DFT results

Task: estimate the HSE12 result for NbCu2 [Fd-3m].
Answer: density of states within about 0.2 eV of the Fermi level 0.464 states/eV per atom, spin polarisation near the Fermi level -46.89 %, shear modulus (Hill average) 50.14 GPa, Young's modulus (Hill average) 136.2 GPa, elastic constant C11 263.8 GPa and elastic constant C12 107.9 GPa